TASK gives NaMnBi (space group P4/nmm) a me* of 1.32 m0.